DFT results

compound, space group, case, method, remark, result
ZrAl₃, "C2/m, No. 12", "neutral V(Al) (site 2 of 3), 32-atom supercell, Al-rich conditions", PET-OMAD-S (machine-learned potential), -, ΔEf 2.09 eV
ordered W₀.₅Mo₀.₅SSe, "P3m1, No. 156", "P(S) (site 1 of 4), 1 in every 12 substituted", PBE+D3(BJ), doubtful, net magnetic moment of the simulation cell (spin only) 0.209 Bohr magnetons; largest single-site spin moment (m_max) 0.041 Bohr magnetons